Calculations on the (100) facet of lanthanum ruthenium phosphide LaRu2P2 [I4/mmm] (8.1 Å thick) with LDA yield a work function φ of 4.37 eV. Calculations on C15 CaAl2 with r²SCAN yield a N(E) within ~0.4 eV of E_F of 0.474 states/eV per atom. Calculations on WSnTe4 [Imma] with optB88-vdW yield a mean atomic volume of 33.7 Å^3/atom. Calculations on P_S (site 3 of 4) in niobium molybdenum sulfide NbMoS4 [Cm] (site fraction 1/24) with PET-MAD-S 1.6 (machine-learned potential) (remark: doubtful: it includes the strain energy of another functional's geometry) yield a substitution energy of 1.74 eV.